Task: estimate the r2SCAN with HSE06 band edges result for a Pd_Al center in Al₈SbAs₇ (space group F4̄3m, cubic) (ordered alloy, 16e site, 3As+1Sb neighbours, mean bond 2.49 Å, μi set to the pure elemental phases) (remark: a lower state may be missing; not checked against measurements).
Answer: defect formation enthalpy with the Fermi energy at midgap 2.12 eV and thermodynamically stable charge state at EF = E_VBM + Eg/2 0.00 e

Q: What does r2SCAN with a full core hole give for an O atom (neighbours In at 2.04 Å (which has 5 O), In at 2.10 Å (5 O), In at 2.10 Å (5 O); 3.03 Å from the defect) at an O vacancy (charge +2; the missing O was bonded to 4 In and 1 Zn; nearest metals Zn at 2.3 Å, In at 2.4 Å, In at 2.4 Å, In at 2.5 Å and In at 2.8 Å) in amorphous In-Zn mixed oxide with a molar In-to-Zn ratio of 2:1 (1 eV smearing, energy calibration from the experimental ZnO peak position) (remark: such values missed their lab check; a learned potential made the glass; includes a lasting rearrangement of the glass)?
A: The oxygen K-edge photoabsorption onset (defined by σ reaching 0.25 Mb) is 531.04 eV, the absorption-weighted mean photon energy ⟨E⟩ at the O K edge from 528 to 548 eV is 538.50 eV, the E_peak (O K-edge XAS, peak 1 of 4) is 532.5 eV, the photon energy of O K-edge absorption peak 2 of 4 is 537.7 eV, the O K-edge XANES peak position (peak 3 of 4) is 541.0 eV and the O K-edge XANES peak energy (peak 4 of 4) is 545.3 eV.

Task: estimate the DFT (PBEsol) result for the band of the O-C stretch of CH3 bonded to O (the lower in wavenumber of 2 such; one mode per cell) at the reacting site after the step O-Hf(OMe)3* → O-HfH(OMe)2* + H2C=O (earlier: Hf(OMe)4 monomer binds at O-H and loses OMe as MeOH) on α-cristobalite SiO₂(101) surface with 4.9 single silanol groups per nm² (simulation cell of 1.6 nm²) (remark: not checked against measurements; another conformer than in r2SCAN+rVV10; the product may have lower forms).
Answer: IR intensity per cell with the field normal to the surface 15 km/mol

Q: What does DFT-LDA give for perovskite-structured NaTaO₃ ((111) film at 0% biaxial strain, space group Pnma, pseudocubic axes a ≤ b ≤ c, single domain at 0 K and fixed strain) (remark: the same calculation in r2SCAN+rVV10 missed its lab check; functionals give different space groups; the soft mode is very sensitive to the pseudopotentials)?
A: The minimum principal static relative permittivity is 96.1, the intermediate principal component of the diagonalized static dielectric tensor is 113 and the maximum static dielectric eigenvalue ε_max is 128.

Q: What does DD-PBE0 on HSE06 geometries give for the Ca_Ga–Be_Ga pair in beta-Ga₂O₃ (net charge -1, electron spin 1/2, host Ga sites with 4 bonds to O averaging 1.84 Å and 6 averaging 2.00 Å, symmetry close to C1)?
A: The spin population summed over all Be atoms is -0.01 electrons, the spin population summed over all Ca atoms is 0.00 electrons, the spin population summed over all Ga atoms is -0.01 electrons and the spin population summed over all O atoms is 1.02 electrons.

Q: What does PBEsol on HSE06 geometries give for Na on Al's site in wurtzite AlN (space group P63mc) (charge +2, spin 1, about C3v symmetry, nucleus: Al with 4 N at 1.86 to 1.89 Å, 1.89 Å from the atom with the most spin, mean of 6 alike) (remark: the ground state is unsure; may be spin-contaminated; the isotropic part lacks core polarization)?
A: The isotropic component of the aluminum-27 hyperfine interaction is -11.3 MHz and the axial part b of the aluminum-27 hyperfine interaction (A∥ = A_iso + 2b) is 0.41 MHz.

Task: estimate the HSE06 ΔSCF on r2SCAN geometries result for an In atom (neighbours O at 2.05, 2.06, 2.08, 2.21 and 2.35 Å; nearest metal In at 3.01 Å; 2.61 Å from the defect) at interstitial H (charge +1; as a hydroxyl; nearest metals In at 2.6 Å, In at 2.6 Å, In at 3.0 Å, In at 3.4 Å and In at 3.4 Å) in amorphous In-Ga mixed oxide with a molar In-to-Ga ratio of 1:1 (remark: not checked against measurements; a learned potential made the glass; without the cell's charged background, about 0.2 eV higher per unit of positive charge).
Answer: ΔBE(In 3d) relative to the In mean in the defect-free film -0.02 eV

Task: estimate the rev-vdW-DF2 result for θ-CuAl₂(101), Al/Cu-terminated, covered by an atomic Cl adlayer (A = 1.41 nm²) (remark: not checked against measurements; the surface itself rearranges; at best metastable in rev-vdW-DF2; lies above a mixture of thinner and denser layers in rev-vdW-DF2; may be far too high, as forms that rebuild the surface were set aside).
Answer: adlayer formation energy per adsorbate at 10.7/nm², with gas-phase Cl₂ as the reference state -1.96 eV